Calculated properties

Formula	Symmetry	Case	Functional	Result
ZrHfO3Te	-	2D sheet, +1% uniaxial strain along a shortest lattice vector	HSE06@PBE	computed bandgap energy 1.30 eV
orthorhombic Al2TiO5 (aluminum titanium oxide)	Cmc2_1, no. 36	+1% uniaxial strain along [010]	PET-MAD-S 1.6 (machine-learned potential)	strain energy per atom 0.937 meV per atom; uniaxial stress (tension positive) 2.885 GPa
orthorhombic Zr3WRu2Si3 (zirconium tungsten ruthenium silicide)	Amm2, no. 38	-	DFT-PBE	distance from Ru to its farthest first-shell neighbor 3.057 angstrom
AgAl3	Pm-3m	-	DFT-PBE	volume per atom 16.9 Å³/atom
cubic In4PN3	P-43m, no. 215	-	DFT-PBEsol	density 6.245 g cm⁻³; average distance from each atom to its closest neighbor 2.233 angstrom; a-axis lattice constant 5.211 angstrom; mean In-site bond distance (CN = 4) 2.261 angstrom
PtSe	P42/mmc	on the lattice of PtS	MACE-MPA-0 (machine-learned potential)	frequency of the lowest Γ-point optical mode (negative values denote imaginary frequencies) 67.76 1/cm
rhombohedral Sc3AlO6 (scandium aluminum oxide)	R3, no. 146	on the lattice of Ga3AlO6	DFT-PBE	computed smallest valence-to-conduction band gap at the same k-point 4.775 eV
tetragonal CoPtCuNi intermetallic	P4mm, no. 99	-	PET-OMat-S (machine-learned potential)	frequency of the lowest Γ-point optical mode (negative values denote imaginary frequencies) 111.4 1/cm